* silver copper aluminum sulfide (AgCuAl₂S₄) in I-42m, tetragonal, copper vacancy: DD-RSH-CAM ε(0/−) − Ev 0.25 eV, Ec − ε(0/−) 3.04 eV
* zinc molybdenum oxide (ZnMo₂O₇) in P2₁, monoclinic, substitutional lithium impurity at the zinc site: r2SCAN with HSE06 band edges number of unpaired electrons (q = +1) 0.00, number of unpaired electrons (q = 0) 1, number of unpaired electrons (q = -1) 0.00
* Lu₆Ge₄O₁₇ in P2/c, monoclinic, interstitial hydrogen: DD-RSH-CAM ε(+/−) − Ev 5.22 eV, Ec − ε(+/−) 1.95 eV
* calcium titanium oxide (CaTiO₃) in Cmcm, orthorhombic, (110) surface, outermost layer 2 O, subsurface O and Ca, from the bulk band edges: hybrid DFT (HSE06) IP 7.2 eV
* dysprosium zirconium sulfide (Dy₂ZrS₅) in Pnma, orthorhombic, (100) surface, outermost layer half a plane of Zr₂S₂, subsurface 2 S, from the bulk band edges: hybrid DFT (HSE06) (remark: 4f levels left out) EA 3.9 eV
* RbTiO(PO4) in Pna21, Ta on Ti's site, site 4a at 0.13 0.5 0.57, in the growth that favours it most: r2SCAN with HSE06 band edges (remark: further charges may be stable; Its formation energy is below zero at every Fermi level, so either the crystal takes up this defect in bulk, or a competing phase that would limit it isn't listed) charge-state +1 formation energy (EF at the VB maximum) -4.07 eV, charge-state 0 formation energy (EF at the VB maximum) -0.44 eV
* MgSr₂BaSi₂O₈ in P-3m1, trigonal, substitutional phosphorus impurity at the silicon site: r2SCAN with HSE06 band edges number of unpaired electrons (q = +1) 0.00, number of unpaired electrons (q = 0) 1, number of unpaired electrons (q = -1) 0.00
* monoclinic Ti₂La₂O₇, interstitial hydrogen: r2SCAN with HSE06 band edges (remark: further charges may be stable) ε(+/−) − Ev 4.00 eV, Ec − ε(+/−) 0.48 eV
* beryllium arsenide (BeAs₂) in C2/c, monoclinic, substitutional silicon impurity at the arsenic site, 8f site, fractional coordinates 0.24, 0.31, 0.25: DD-RSH-CAM ε(0/−) − Ev 0.03 eV, Ec − ε(0/−) 0.98 eV
* bismuth copper fluoride (Bi₂CuF₁₂) in P-1, triclinic: hybrid DFT (HSE06) calculated monolayer energy gap 3.17 eV
* rock-salt ZrN(111) in Fm-3m, cubic, outermost layer half a plane of Zr, subsurface N: DFT (r2SCAN) isotropic surface stress f (tensile positive) 0.5 N/m
* alpha-Al₂O₃ in R-3c, rhombohedral, substitutional nitrogen impurity at the oxygen site adjacent to a substitutional silicon impurity at the aluminum site: DFT (r2SCAN) binding energy Eb for N_{O}[2+] + Si_{Al}[+] → (N_{O}–Si_{Al})[3+] (energy released on pairing) -0.53 eV, binding energy Eb for N_{O}[+] + Si_{Al}[+] → (N_{O}–Si_{Al})[2+] (energy released on pairing) -0.30 eV, binding energy Eb for N_{O}[0] + Si_{Al}[+] → (N_{O}–Si_{Al})[+] (energy released on pairing) 0.41 eV, binding energy Eb for N_{O}[−] + Si_{Al}[+] → (N_{O}–Si_{Al})[0] (energy released on pairing) 1.11 eV, binding energy Eb for N_{O}[−] + Si_{Al}[−] → (N_{O}–Si_{Al})[2−] (energy released on pairing) 0.61 eV